Computed values

| crystal | space group | system | functional | remark | CBM depth below vacuum [eV] |
|---|---|---|---|---|---|
| InAl3P2As2 | Cm | (010) surface, 8.0 Å film | LDA | - | 4.3 |
| WMoS2Se2 | C2/m | sheet, 1 layer | HSE06+D3 | doubtful | 3.4 |
| SbTeCl | - | 2D sheet | GGA-PBEsol | doubtful | 3.9 |
| monoclinic Ag2HgGeSeTe3 (010) surface | Cm | 8.9 Å film | GGA-PBEsol | - | 4.3 |
| monoclinic Cs2SnHg2Te4 (100) surface | C2/m | 8.1 Å film | GGA-PBEsol | - | 3.3 |
| ZnSb2 | P21/c | (100) surface, 9.8 Å film | MS-PBEl | - | 3.6 |
| Rb2HfF6 | P-3m1 | (11-20) surface, 12.2 Å film | OFR2 | - | 1.5 |
| orthorhombic IrPTe (010) surface | Pca21 | 12.1 Å film | r²SCAN | - | 4.4 |
| tetragonal PbTe2 (100) surface | I4/mcm | 6.9 Å film | HSE06 | doubtful | 4.8 |
| Rb2YScS4 | - | (11-20) film, about 8 Å thick, with Cs for the outermost Rb | LDA | - | 2.5 |
| monoclinic ordered Mg0.25Cd0.75S0.75Se0.25 (010) surface | Cm | 10.3 Å film | MS1 | - | 3.8 |
| Ca2N2I | C2/c | (010) surface, 8.1 Å film | LDA | - | 2.6 |
| cubic CaZnSn (110) surface | F-43m | 9.3 Å film | HSE06 | - | 3.4 |
| tetragonal Pb4CdS3Se2 (100) surface | I4mm | 8.4 Å film | LDA | - | 3.8 |
| tetragonal LaAuO (101) surface | P4/nmm | 14.1 Å film | AM05 | - | 3.3 |
| rhombohedral cadmium dichloride | R-3m | 2D sheet, 3 layers | LDA | - | 4.7 |